First-principles data

When Al-site Si paired with Al-site Si in corundum (Al2O3) (charge -1, spin 1/2, about C3 symmetry, nucleus: Al with 6 O at 1.84 to 2.03 Å, 3.16 Å from the atom with the most spin, mean of 3 alike) is calculated with PBEsol on HSE06 geometries (remark: this charge is never the stable one; the isotropic part lacks core polarization), the isotropic component of the aluminum-27 hyperfine interaction is 11.1 MHz and the b(²⁷Al) = (A_∥ − A_iso)/2 is 0.79 MHz.
We ran r²SCAN on C on O's site next to Fe on Ga's site in beta-Ga2O3 [C2/m] (in its lowest form at each charge) (remark: the pair may not be bound; not checked against measurements) and found that its relaxation volume ΔV_rel of the 0 charge state is 6.9 Å3.
We ran r2SCAN on HSE06 geometries on Cl on O's site next to Ta on Zr's site in monoclinic ZrO2 [P21/c] (charge 0, spin 1, on the O site with 3 Zr at a mean 2.09 Å, about C1 symmetry, nucleus: Zr with 7 O at 2.05 to 2.28 Å, 3.19 Å from the atom with the most spin) (remark: not checked against measurements; the sign means little, as η is near 1) and found that its e²qQ/h (⁹¹Zr) is -10.2 MHz.
We ran r²SCAN on S trapped at a vacancy of Ru in RuO2 [P42/mnm] (remark: not checked against measurements; run without spin, though r2SCAN would give the crystal moments) and found that its base-10 logarithm of the number of vacancies per host atom needed to bind half of the sulfur atoms at 100 °C is -62.3, its base-10 logarithm of the number of vacancies per host atom needed to bind half of the sulfur atoms at 400 °C is -34.9 and its base-10 logarithm of the number of vacancies per host atom needed to bind half of the sulfur atoms at 800 °C is -22.2.